DFT results

Formula; System; Functional; Remark; Result
pristine Ru(0001); "tricarbonyl(trimethylenemethane)ruthenium adsorbed on a full inhibitor layer of butyl(dimethylamino)dimethylsilane (bound by SiMe2(nBu)(NMe2) → SiC8H20N* + ½ H2; 1.9 per nm²), 1.57 nm² cell, gas at 10 Pa"; transition-state theory on r2SCAN+rVV10; "not checked against measurements; it binds more strongly between the inhibitors; with estimated vibrations"; log10 θ_mol,eq (fractional, non-reactive) at 250 °C -11.5
amorphous HfO2 with 6.7 OH per 100 Å² of surface; "reaction O-H* + ZrCl4 → O-ZrCl3* + HCl at a full inhibitor layer of butanethiol (bound by BuSH + OH* → C4H9S* + H2O; 3.3 per nm²), 1.19 nm² cell, gas at 10 Pa"; transition-state theory on r2SCAN+rVV10; "not checked against measurements; from a constrained structure, not a true saddle; one patch of a glass that a learned potential made; with estimated vibrations"; "Arrhenius parameter Ea for the rate constant from the adsorbed state at 250 °C 0.80 eV; log10 A (s⁻¹), reaction from the adsorbed state, 250 °C 13.1; log k (base 10, k in s⁻¹) for the surface reaction from the adsorbed state at 250 °C 5.4; log10 of the reactive sticking probability at 250 °C 0.0"
pristine Cu(111); "tricarbonyl(trimethylenemethane)ruthenium adsorbed on a full inhibitor layer of (dimethylamino)dimethyl(octyl)silane (bound by SiMe2(nOct)(NMe2) → SiC12H28N* + ½ H2; 1.3 per nm²), 1.48 nm² cell"; rev-vdW-DF2//r2SCAN+rVV10; not checked against measurements; E_ads of the molecule (negative = bound) -0.51 eV
W(110)-(2×1)-O (0.5 ML, threefold hollow sites); reaction MoO2Cl2 → MoO2Cl* + Cl*, 1.13 nm² cell, gas at 10 Pa; transition-state theory on optB88-vdW//r2SCAN+rVV10; "r2SCAN+rVV10 missed its lab check on sticking probabilities; a bond of the adsorbed molecule is much longer than in the gas; a lower path may exist; a structure isn't fully relaxed; other bonds change too"; "Arrhenius parameter Ea for the rate constant from the adsorbed state at 250 °C 0.25 eV; log k (base 10, k in s⁻¹) for the surface reaction from the adsorbed state at 250 °C 11.0; log10 of the forward rate per site in s⁻¹ at 250 °C, ignoring the reverse reaction 4.2"
NH2/NH-terminated amorphous Si3N4 (4.3 NH2/nm², 4.3 NH/nm²); "reaction [C9H21NO3Si]H* + Ru(EtCp)2 → [C9H21NO3Si]Ru(EtCp)* + EtCpH (Ru(EtCp)2 = bis(ethylcyclopentadienyl)ruthenium) at a full inhibitor layer of (3-aminopropyl)triethoxysilane (bound by APTES → SiC9H22NO3* + H*; 1.7 per nm²), 1.16 nm² cell"; optB88-vdW//r2SCAN+rVV10; "not checked against measurements; a spectator ligand has slipped on or left its metal; its edge-sharing tetrahedra may be unusually reactive; one patch of a glass that a learned potential made; the reference layer relaxed to a lower form; the slab has a lower form"; ΔE_rxn (separated reactants → adsorbed products) 2.02 eV
alpha-cristobalite SiO2(101) with 4.9 surface Si-H sites/nm²; reaction Si-H* + Ru(PhEt)(Et-chd) → Si-Ru(PhEt)(Et-chd·H)* (Ru(PhEt)(Et-chd) = (1-ethyl-1,4-cyclohexadiene)(ethylbenzene)ruthenium), 1.63 nm² cell; ωB97M-V//r2SCAN+rVV10; not checked against measurements; energy of the adsorbed products relative to the separated reactants, with surface annealing -0.64 eV
bare TiN(100); "reaction SiMe2(C2H4CF3)(NMe2) → C7H15F3NSi* + H* (by C-H scission, with the H going to the surface's N; SiMe2(C2H4CF3)(NMe2) = (dimethylamino)dimethyl(3,3,3-trifluoropropyl)silane), 1.16 nm² cell"; RPBE//r2SCAN+rVV10; not checked against measurements; energy of the adsorbed products relative to the separated reactants, with surface annealing 2.22 eV
bare Mo(110); "H2 adsorbed on a full inhibitor layer of methanesulfonic acid (bound by MeSO3H → CH3SO3* + ½ H2; 5.9 per nm²), 1.54 nm² cell"; optB88-vdW//r2SCAN+rVV10; r2SCAN+rVV10 missed its lab check on layers' densities and losses; E_ads of the molecule (negative = bound) -0.19 eV
amorphous WO3 with 4.1 OH/nm² (model of the native oxide on W); "reaction C5H13O2Si* + H2 → C5H14O2Si + H* at a full inhibitor layer of trimethoxy(propyl)silane (bound by Si(nPr)(OMe)3 + H* → SiC5H13O2* + CH4O; 2.0 per nm²), 1.46 nm² cell"; rev-vdW-DF2//r2SCAN+rVV10; "r2SCAN+rVV10 missed its lab check on layers' densities and losses; one patch of a glass that a learned potential made; the saddle covers only part of the step"; "activation barrier from the adsorbed state 2.40 eV; TS energy relative to separated reactants 2.34 eV"